crystal; space group; system; theory; result; lab value
LaCuC; P42/mmc; (102) surface; DFT (r2SCAN); surface energy 1.28 J/m2; -
orthorhombic AcPd2In(100) surface; Pnma, orthorhombic; -; DFT (r2SCAN); surface energy 1.00 J/m2; -
monoclinic Li3YI6; C2/m, monoclinic; Te atom occupying an I lattice site (Te_I); r2SCAN+rVV10; "emission linewidth at RT 0.48 eV; Huang–Rhys parameter S of the defect center 32.2"; -
rhombohedral Y6WO12; R-3, rhombohedral; -; DFT (r2SCAN); net magnetization 0.00 μB per atom; -
rhombohedral NaGaO2; R-3m, rhombohedral; -; DFT-PBEsol; net magnetization 0.00 μB per atom; -
orthorhombic LiInF4(010) surface; Pbcn, orthorhombic; against: InP; HSE06, with the vacuum from r2SCAN; "ionisation potential at the HSE06 level 10.62 eV; HSE06 electron affinity 3.98 eV"; -
zinc-blende ZnS; F-43m; -; DFT (r2SCAN); formation energy from the elements -0.98 eV atom⁻¹; formation enthalpy = -201 kJ/mol (sphalerite, 298 K)
MgO: MgO with 4 H added and 1 Mg removed, in charge state +2, structure 738ef6; -; -; PBEsol; energy relative to the initial configuration -1.36 eV; -
Si: silicon with 1 Pd and 2 H added, and 1 Si removed, in charge state −1, structure 0c2fb2; -; -; PBEsol; energy relative to the initial configuration -1.94 eV; -
rhombohedral ordered Zr0.5Ti0.5N(10-14) surface; R-3m, rhombohedral; -; DFT (r2SCAN); "r²SCAN barrier height E_b for dissociative chemisorption of gaseous H2 0.40 eV; r2SCAN E_act for H2_ads dissociation 0.54 eV; transition-state energy E_TS for dissociative adsorption of H2 (r²SCAN) 0.40 eV; molecular H2 adsorption energy (DFT, r2SCAN) -0.14 eV; r2SCAN final-state (FS) energy of H2 split into neighbouring adsorbates -0.46 eV"; -
hexagonal ThCu2(0001) surface; P6/mmm, hexagonal; -; DFT-PBE; surface energy 1.34 J/m2; -
HfO2: monoclinic HfO2 with 1 Ag, 1 C, 1 O and 1 H added, in charge state +2, structure 830534; -; -; DFT (r2SCAN); energy relative to the initial configuration -7.22 eV; -
orthorhombic LaNiSn; Pnma, orthorhombic; -; DFT (r2SCAN); "calculated density 7.81 g/cm3; formation energy ΔE_cp relative to the most competing phases 3 meV/atom; cohesive energy of the solid 4.60 eV atom⁻¹; D(E_F) 0.68 per eV per atom"; -
rhombohedral FeIn(BO3)2; R-3, rhombohedral; neutral O vacancy (V_O), at the O-rich extreme; r2SCAN+U; ΔE_f 4.92 eV; -
orthorhombic Na2ZrF6; Pmn21, orthorhombic; -; DFT-PBEsol; formation energy from the elements -3.36 eV atom⁻¹; -
cubic LiPt(210) surface; Pm-3m, cubic; -; r2SCAN+rVV10; work function 3.92 eV; -